According to r2SCAN+rVV10, Cs2CrCl6 [Fm-3m] has an E_form of -1.83 eV atom⁻¹.
At the PBE level, tetragonal CoSe shows an E_form of -0.26 eV atom⁻¹. Experiment gives CoSe (P63/mmc) a formation enthalpy of -0.317 eV/atom (298 K).
According to r2SCAN, cubic Mn₂TiGa [Fm-3m, #225] has an E_form of -0.27 eV atom⁻¹.
At the r2SCAN+D4 level, alpha-TeI [P-1] shows an E_form of -0.08 eV atom⁻¹. As measured, it has a formation enthalpy of -7.95 kJ/mol (α, 298.15 K, vapour pressure).
According to PBE, tetragonal MgOsSi [P4/nmm, #129] has an E_form of -0.28 eV atom⁻¹.
According to r2SCAN, rhombohedral Li₃PH₂ [R3c, #161] has an E_form of -0.47 eV atom⁻¹.
According to r2SCAN+rVV10, TcAlSi [P4/nmm] has an E_form of -0.68 eV atom⁻¹.
At the r2SCAN+rVV10 level, RbNbWO6 [Imma] shows an E_form of -2.63 eV atom⁻¹.